First-principles data

compound, space group, case, theory, remark, result
monoclinic CoGe, -, "r2SCAN structure, axes b < c < a", LAK + Boltzmann transport with a constant mean free path, the same calculation in r2SCAN missed its lab check; so anisotropic that a polycrystal's value can lie far from the mean, ordinary weak-field Hall coefficient at 295 K (negative if electron-like) (averaged over directions) 0.430 ×10⁻¹⁰ m³/C
gas-phase reaction Ti(NMe2)3(hmds) → Ti(NMe2)3 + hmds, -, hmds: bis(trimethylsilyl)amido, a collision-limit estimate on ωB97M-V//PBE0-D3(BJ), not checked against measurements, log10 of an upper bound on the high-pressure rate constant in s⁻¹ (200 °C) -22.6; log10 of an upper bound on the high-pressure rate constant in s⁻¹ (300 °C) -14.9; log10 of an upper bound on the high-pressure rate constant in s⁻¹ (400 °C) -9.5
clean Ru(0001) surface, -, "reaction Ru(tmm)(CO)3 → Ru(tmm)(CO)2* + CO* (Ru(tmm)(CO)3 = tricarbonyl(trimethylenemethane)ruthenium) at a full inhibitor layer of C6H6 (bound by C6H6 → C6H6*; 2.5 per nm²), less one molecule per cell,, 1.57 nm² cell, gas at 10 Pa", transition-state theory on r2SCAN+rVV10, "not checked against measurements; the product can fall back, so it assumes a further step that takes 1 s; with estimated vibrations", "log10 of the net rate per site in s⁻¹, ignoring competing reactions (150 °C) 3.9; log10 of the net rate per site in s⁻¹, ignoring competing reactions (250 °C) 3.3; log10 of the net rate per site in s⁻¹, ignoring competing reactions (350 °C) 2.8"
ferroelectric LiNbO3, R3c, "La on Li's site, with the pure elements as reservoirs", rev-vdW-DF2 with HSE06 band edges, not checked against measurements, formation energy with Fermi level in mid gap -3.69 eV; most stable charge with Fermi level in mid gap 2 e
amorphous SiO2 with 4.1 OH per nm², -, "(2,4-dimethylpentadienyl)(ethylcyclopentadienyl)ruthenium adsorbed on a full inhibitor layer of bis(dimethylamino)dimethylsilane (bound by SiMe2(NMe2)2 + H* → SiC4H12N* + C2H7N; 2.1 per nm²), less one molecule per cell,, 1.45 nm² cell", transition-state theory on optB88-vdW//r2SCAN+rVV10, not checked against measurements; one patch of a glass that a learned potential made; the reference layer relaxed to a lower form; the slab has a lower form; with estimated vibrations, Arrhenius activation energy of molecular desorption (250 °C) 1.08 eV; log10 of the rate constant of molecular desorption in s⁻¹ (150 °C) 6.0; log10 of the rate constant of molecular desorption in s⁻¹ (250 °C) 8.5; log10 of the rate constant of molecular desorption in s⁻¹ (350 °C) 10.2
splitting of surface-bound AlH into adsorbed aluminum and hydrogen atoms on Mo(110), -, -, r2SCAN+rVV10//rev-vdW-DF2, this method puts whole depositions too far uphill, reaction energy (each species adsorbed separately) -0.43 eV
pristine surface of amorphous InGaZnO4, -, "surface Ga atom (bonded to 4 O, and to Cl of the adsorbate; 2.1 Å below the adsorbate-free surface's top heavy atom) beside intact adsorbed HfCl4, coverage 0.86 per nm²", r2SCAN on r2SCAN+rVV10 geometries, "one small patch, and a learned potential made the glass", "Bader charge of Ga (ground state) 1.92 e; Bader charge of Ga (with the core hole, counting its charge) 2.28 e"
the reaction CH3NCC(CH2)O* → CH3NC* + CH2CO* on Ni-terminated δ-Ni2Si(100) (axes b < a < c), -, -, optB88-vdW//rev-vdW-DF2, the same calculation in rev-vdW-DF2 missed its lab check, activation barrier from the adsorbed reactant 0.92 eV
gas-phase reaction Ti(NMe2)3(OMe) → Ti(NMe2)3 + OMe, -, -, a collision-limit estimate on ωB97M-V//PBE0-D3(BJ), "not checked against measurements; unsure, as CCSD(T) disagrees", log10 of an upper bound on the high-pressure rate constant in s⁻¹ (200 °C) -28.2; log10 of an upper bound on the high-pressure rate constant in s⁻¹ (300 °C) -20.1; log10 of an upper bound on the high-pressure rate constant in s⁻¹ (400 °C) -14.4
a-In–Ga–Zn–O with cation ratio In:Ga:Zn = 1:1:4, -, "Zn atom (bonded to 4 O; 2.87 Å from the defect) at interstitial H (charge -1; as H on metal; nearest metals Zn at 1.6 Å, Zn at 1.7 Å, Zn at 2.9 Å, Ga at 3.2 Å and In at 3.5 Å)", LAK on r2SCAN geometries, such values missed their lab check; a learned potential made the glass; usually not the lowest form at this charge; includes a lasting rearrangement of the glass, quadrupole coupling C_Q of ⁶⁷Zn -34.5 MHz
non-crystalline Al2O3 carrying 7.2 OH per nm² of surface, -, "Cl atom (bonded to Hf; accepting an H bond from O; Cl-Hf 2.47 Å; one of 2 alike) of intact adsorbed HfCl4, coverage 0.90 per nm²", r2SCAN ΔSCF on r2SCAN+rVV10 geometries, "its lab check passed, but had no case like this; one small patch, and a learned potential made the glass; the surface is metastable, as it has a lower form; a bond of the surface opens", "core-level Cl 2p3/2 binding energy (from the vacuum level of the adsorbate-free surface, calibrated to one measured line) 202.88 eV"
gas-phase abstraction reaction of ScCl3 with CH3 to give ScCl2 and CH3Cl, -, -, PW6B95-D3(BJ)//ωB97X-D3(BJ), the same calculation in ωB97M-V missed its lab check on transition metals' reaction enthalpies, reaction enthalpy at 298 K 141.5 kJ/mol
rock-salt MgO, -, "Ce-for-Mg substitution (CeMg), charge +2", r2SCAN meta-GGA, -, displacement of Ce from the lattice site 0.00 Å
Mo segregated at the Σ5 (210)[001] symmetric tilt grain boundary in bcc W, -, one solute atom per 0.90 nm², RPBE, only its sign in r2SCAN was checked against measurements, Rice-Wang change in the work of separation per solute atom (negative if embrittling) (solute at its most stable site on either fracture surface) -0.34 eV
rock salt Al0.67Sc0.33N with Mg on 2.08% of the cation sites and Ti on 2.08% of the cation sites, -, "stress-free, one quasi-random Al30Sc16TiMgN48 cell", r2SCAN+rVV10, not checked against measurements, lattice constant a 4.222 Å
bimolecular gas-phase exchange Al(CH3)3 + Si2H6 → AlH(CH3)2 + CH3SiH2SiH3, -, -, transition-state theory with Eckart tunneling on ωB97M-V//ωB97X-D3(BJ), not checked against measurements, "log10 of the rate constant in cm³ molecule⁻¹ s⁻¹ (100 °C, high-pressure limit) -27.7; log10 of the rate constant in cm³ molecule⁻¹ s⁻¹ (200 °C, high-pressure limit) -24.9; log10 of the rate constant in cm³ molecule⁻¹ s⁻¹ (300 °C, high-pressure limit) -23.1; log10 of the rate constant in cm³ molecule⁻¹ s⁻¹ (400 °C, high-pressure limit) -21.8"